Simulation summary

Q: What does HISS give for NiAs-type AuSn (uniaxially strained by +2% along [1-100])?
A: The electronic density of states near the Fermi level (within about 0.2 eV) is 0.302 states/eV per atom, the average electron speed at the Fermi level is 11.97 10⁵ m/s, the energy difference ΔE with respect to the unstrained lattice is 0.149 meV atom⁻¹ and the applied uniaxial stress (σ > 0 for tension) is 0.594 GPa.

Q: What does BEEF-vdW give for YCuGe (space group P63mc) (same cell size and shape as YAuGe)?
A: The electronic density of states near the Fermi level (within about 0.2 eV) is 0.174 states/eV per atom.

Q: What does LDA give for Pd3In (space group Pm-3m) (uniaxially strained by +1.6% along [110])?
A: The electronic density of states near the Fermi level (within about 0.2 eV) is 0.847 states/eV per atom and the average electron speed at the Fermi level is 3.451 10⁵ m/s.

Q: What does OFR2 give for CaAg2 (space group Imma)?
A: The electronic density of states near the Fermi level (within about 0.2 eV) is 0.381 states/eV per atom.